Simulation summary

r²SCAN+rVV10 with HSE06 band edges gives the interface between Ni(001) and rutile-structured TiO2(101) a barrier height ΦBn of 0.62 eV. Measurements on Ni on TiO2 (rutile) find a Schottky barrier for electrons of 1.1 eV (film, 298 K, effective barrier, thermally grown oxide on Ti, current-voltage).

r²SCAN+rVV10 with HSE06 band edges gives F-43m BAs(110) on F-43m CdSe(110) a valence band step from CdSe to BAs of 0.95 eV and a conduction band step from CdSe to BAs of 1.31 eV.

a dielectric-dependent hybrid+SOC gives KNbO3/La0.5Y0.5InO3 on La0.5Y0.5InO3(001) (remark: this method failed a lab check: barrier for electrons) a conduction band step from KNbO3 to La0.5Y0.5InO3 of 1.783 eV.

r²SCAN with HSE06 band edges predicts that Si(111) contacted by HfSi2, with interfacial P (remark: this method failed its lab check) has a barrier height ΦBn of 0.41 eV and a barrier height ΦBp of 0.71 eV.

DFT (r2SCAN) gives AlN(0001) contacted by PtBi a specific interface energy γi of 1.91 J m-2.

r²SCAN+rVV10 predicts that CsICl2(01-12) [R-3m] covered by TiSi(001) [Pnma] (remark: this method failed a lab check: work of separation) has an ideal work of separation (W_sep) of 1.63 J m-2.

dielectric-dependent PBE0 gives amorphous Al2Hf2O7 on InGaAs2 (remark: a learned potential made the glass; this method failed its lab check) a computed band-gap energy of the gate insulator of 6.642 eV.

DFT (r2SCAN) gives IrOs on amorphous ZrO2 (remark: a learned potential made the glass) a Φm of the separated electrode of 4.993 eV and a rigid work of separation of 2.277 J m-2.